First-principles data

hexagonal cadmium(II) sulfide, point defect Sb(S), Δμi = 0 for all elements, relative to the elemental phases by HSE06 hybrid DFT (remark: not checked against measurements) => formation energy with the Fermi level at midgap 3.04 eV, equilibrium charge state for a mid-gap Fermi level 0.00 e, defect formation energy ΔHD,q (q = +3, EF = EV) 1.21 eV, defect formation energy ΔHD,q (q = +1, EF = EV) 2.42 eV, defect formation energy ΔHD,q (q = 0, EF = EV) 3.04 eV, defect formation energy ΔHD,q (q = -1, EF = EV) 4.32 eV
rutile germanium oxide, point defect S(O), Δμi = 0 for all elements, relative to the elemental phases by HSE06 hybrid DFT (remark: not checked against measurements) => formation energy with the Fermi level at midgap 5.50 eV, equilibrium charge state for a mid-gap Fermi level 0.00 e, defect formation energy ΔHD,q (q = +2, EF = EV) 3.19 eV, defect formation energy ΔHD,q (q = +1, EF = EV) 4.20 eV, defect formation energy ΔHD,q (q = 0, EF = EV) 5.50 eV
YAl₃N₄ [Cm, no. 8], point defect Niᵢ, atomically ordered alloy, each species in equilibrium with its pure elemental phase by rev-vdW-DF2 with HSE06 band edges (remark: a lower state may be missing; not checked against measurements) => formation energy with the Fermi level at midgap 2.12 eV, equilibrium charge state for a mid-gap Fermi level 0.00 e
orthorhombic antimony(III) selenide [Pnma, no. 62], point defect Si(Sb), substitutional on Wyckoff site 4c, surrounded by 5 selenium atoms at a mean 2.84 Å, atoms taken from and returned to the pure elements by r²SCAN+rVV10 with HSE06 band edges (remark: a lower state may be missing; not checked against measurements) => formation energy with the Fermi level at midgap 0.36 eV, equilibrium charge state for a mid-gap Fermi level 1 e
2H-WSe2 [P63/mmc], Pt on W's site, with the pure elements as reservoirs by rev-vdW-DF2 with HSE06 band edges (remark: not checked against measurements) => formation energy with the Fermi level at midgap 3.52 eV, equilibrium charge state for a mid-gap Fermi level 0.00 e
indium gallium zinc oxide [R3m, no. 160], point defect Ta(Ga), Δμi = 0 for all elements, relative to the elemental phases by rev-vdW-DF2 with HSE06 band edges (remark: not checked against measurements) => formation energy with the Fermi level at midgap -3.65 eV, equilibrium charge state for a mid-gap Fermi level 2 e
HZO [P-1, no. 2], point defect Ge(Hf), atomically ordered alloy, each species in equilibrium with its pure elemental phase by HSE06 hybrid DFT (remark: a hybrid suits this metal reservoir poorly; not checked against measurements) => formation energy with the Fermi level at midgap 7.11 eV, equilibrium charge state for a mid-gap Fermi level 0.00 e, defect formation energy ΔHD,q (q = +2, EF = EV) 5.21 eV, defect formation energy ΔHD,q (q = 0, EF = EV) 7.11 eV, defect formation energy ΔHD,q (q = -2, EF = EV) 14.74 eV
diamond-cubic germanium, point defect Cr(Ge), Δμi = 0 for all elements, relative to the elemental phases by r²SCAN with HSE06 band edges (remark: an unsure finite-size correction; not checked against measurements) => formation energy with the Fermi level at midgap 1.80 eV, equilibrium charge state for a mid-gap Fermi level -1 e
β-Si3N4 [P63/m], B on Si's site, with the pure elements as reservoirs by r²SCAN with HSE06 band edges (remark: not checked against measurements) => formation energy with the Fermi level at midgap 1.17 eV, equilibrium charge state for a mid-gap Fermi level -1 e
rutile stannic oxide [P4₂/mnm, no. 136], point defect Zn(Sn), Δμi = 0 for all elements, relative to the elemental phases by r²SCAN with HSE06 band edges + a polaron self-interaction correction (remark: not checked against measurements) => formation energy with the Fermi level at midgap 5.04 eV, equilibrium charge state for a mid-gap Fermi level -1 e
rutile magnesium fluoride, point defect Cᵢ, Δμi = 0 for all elements, relative to the elemental phases by HSE06 hybrid DFT (remark: a lower state may be missing; not checked against measurements) => formation energy with the Fermi level at midgap 8.33 eV, equilibrium charge state for a mid-gap Fermi level 2 e, defect formation energy ΔHD,q (q = +4, EF = EV) -5.66 eV, defect formation energy ΔHD,q (q = +2, EF = EV) -1.14 eV, defect formation energy ΔHD,q (q = 0, EF = EV) 8.60 eV, defect formation energy ΔHD,q (q = -1, EF = EV) 15.71 eV
2H-WS2 [P63/mmc], As on W's site, with the pure elements as reservoirs by r²SCAN+rVV10 with HSE06 band edges (remark: not checked against measurements) => formation energy with the Fermi level at midgap 5.22 eV, equilibrium charge state for a mid-gap Fermi level -1 e
zinc-blende indium(III) phosphide, point defect Cd(In), Δμi = 0 for all elements, relative to the elemental phases by HSE06 hybrid DFT (remark: not checked against measurements) => formation energy with the Fermi level at midgap 0.81 eV, equilibrium charge state for a mid-gap Fermi level -1 e, defect formation energy ΔHD,q (q = -1, EF = EV) 1.52 eV
cubic Y2O3 [Ia-3], Na on Y's site, on the 8a site with 6 O neighbours at a mean 2.28 Å, with the pure elements as reservoirs by rev-vdW-DF2 with HSE06 band edges (remark: not checked against measurements) => formation energy with the Fermi level at midgap 6.06 eV, equilibrium charge state for a mid-gap Fermi level -2 e
alpha-aluminium oxide, point defect Er(Al), Δμi = 0 for all elements, relative to the elemental phases by rev-vdW-DF2 with HSE06 band edges (remark: the guest's 4f shell is frozen; not checked against measurements) => formation energy with the Fermi level at midgap 1.39 eV, equilibrium charge state for a mid-gap Fermi level 0.00 e
wurtzite ZnO [P63mc], N on O's site, with the pure elements as reservoirs by r²SCAN with HSE06 band edges (remark: not checked against measurements) => formation energy with the Fermi level at midgap 4.76 eV, equilibrium charge state for a mid-gap Fermi level 0.00 e
α-gallia, point defect Siᵢ, Δμi = 0 for all elements, relative to the elemental phases by r²SCAN with HSE06 band edges (remark: a lower state may be missing; an unsure finite-size correction; not checked against measurements) => formation energy with the Fermi level at midgap -2.29 eV, equilibrium charge state for a mid-gap Fermi level 4 e
hexagonal boron nitride, point defect Hf(B), Δμi = 0 for all elements, relative to the elemental phases by r²SCAN+rVV10 with HSE06 band edges (remark: not converged with the cell's size; not checked against measurements) => formation energy with the Fermi level at midgap 3.36 eV, equilibrium charge state for a mid-gap Fermi level 1 e
zirconium oxide [P4₂/nmc, no. 137], point defect Ir(Zr), Δμi = 0 for all elements, relative to the elemental phases by rev-vdW-DF2 with HSE06 band edges (remark: not checked against measurements) => formation energy with the Fermi level at midgap 10.11 eV, equilibrium charge state for a mid-gap Fermi level 0.00 e
ferroelectric LiNbO3 [R3c], As on Nb's site, with the pure elements as reservoirs by HSE06 hybrid DFT (remark: a hybrid suits this metal reservoir poorly; not checked against measurements) => formation energy with the Fermi level at midgap 6.25 eV, equilibrium charge state for a mid-gap Fermi level 0.00 e, defect formation energy ΔHD,q (q = +4, EF = EV) 0.56 eV, defect formation energy ΔHD,q (q = +2, EF = EV) 3.39 eV, defect formation energy ΔHD,q (q = 0, EF = EV) 6.25 eV, defect formation energy ΔHD,q (q = -2, EF = EV) 13.44 eV
InAl7N8 [Cm], Zn on Al's site, an ordered alloy, on the 4b site with 4 N neighbours at a mean 1.90 Å, with the pure elements as reservoirs by rev-vdW-DF2 with HSE06 band edges (remark: not checked against measurements) => formation energy with the Fermi level at midgap 3.43 eV, equilibrium charge state for a mid-gap Fermi level -1 e
CuAu-ordered GaAlAs2 [P-4m2], interstitial K, an ordered alloy, with the pure elements as reservoirs by HSE06 hybrid DFT (remark: a lower state may be missing; not checked against measurements) => formation energy with the Fermi level at midgap 2.77 eV, equilibrium charge state for a mid-gap Fermi level 1 e, defect formation energy ΔHD,q (q = +1, EF = EV) 1.84 eV
MgO [Fm-3m], Se on O's site, with the pure elements as reservoirs by rev-vdW-DF2 with HSE06 band edges (remark: not checked against measurements) => formation energy with the Fermi level at midgap 7.77 eV, equilibrium charge state for a mid-gap Fermi level 0.00 e
2H-molybdenum(IV) sulfide [P6₃/mmc, no. 194], point defect Clᵢ, Δμi = 0 for all elements, relative to the elemental phases by r²SCAN+rVV10 with HSE06 band edges (remark: a lower state may be missing; not converged with the cell's size; not checked against measurements) => formation energy with the Fermi level at midgap 2.51 eV, equilibrium charge state for a mid-gap Fermi level -1 e